Calculated properties

compound & symmetry & system & theory & remark & result \\
\hline
monoclinic ordered Ge₀.₅Si₂.₅N₄ & Pm, #6 & (010)-plane biaxial strain: +1%, cell clamped out of plane & PET-OMat-S (machine-learned potential) & - & E_strained − E_unstrained 3.709 meV atom⁻¹; average in-plane stress (tensile positive) 5.271 GPa \\
tetragonal Gd₂Ru₂O₇ (gadolinium ruthenate) & I4₁/amd, #141 & - & PBE+U & - & a-axis length 7.283 Å; length of lattice vector c 10.32 Å \\
orthorhombic ZrVSiGe & Pmm2, #25 & under 10 GPa pressure & r²SCAN & - & mean density of states in a window of roughly ±0.2 eV centred on EF 0.458 states/eV per atom \\
cubic boron antimonide & - & - & GLLB-SC & - & directionally averaged hole effective mass (harmonic mean) 0.202 m₀ \\
hexagonal Ta₃S₄ (tantalum sulfide) & P6₃/m, #176 & - & r²SCAN & doubtful: it includes the strain energy of another functional's geometry & formation enthalpy -1.17 eV atom⁻¹ \\
orthorhombic Fe₄ZnB₄Si & Cmmm, #65 & ferromagnetic & LAK & doubtful: it includes the strain energy of another functional's geometry & formation enthalpy 0.06 eV atom⁻¹ \\
cubic Ti₃AlN (titanium aluminum nitride) & Pm-3m, #221 & -3% uniaxial deformation along [110] & MACE-MPA-0+D3(BJ) (machine-learned potential) & - & E_strained − E_unstrained 10.96 meV atom⁻¹; longitudinal stress in uniaxial tension (+) or compression (−) -8.868 GPa \\
rhombohedral K₄CdP₂ (potassium cadmium phosphide) & R-3m, #166 & +1% uniaxial deformation along [0001] & LDA & - & mean ε_trans -0.203 % \\
tetragonal CaLiNiP₂ (calcium lithium nickel phosphide) & I-4m2, #119 & - & MACE-MPA-0 (machine-learned potential) & - & elastic constant C44 59.97 GPa \\
cubic LaB₆ (lanthanum hexaboride) & Pm-3m, #221 & in the EuB₆ lattice & revPBE & - & mean density of states in a window of roughly ±0.2 eV centred on EF 0.130 states/eV per atom \\
rhombohedral TiIn₃O₆ (titanium indium oxide) & R3, #146 & - & GGA-PBEsol & - & minimum optical phonon frequency ω_min at the Γ point (imaginary modes negative) 107.9 cm-1 \\
orthorhombic SrZrO₃ (strontium zirconate) & Cmcm, #63 & under biaxial strain of -2.25% in the (001) plane & WC & - & calculated direct band gap 3.432 eV \\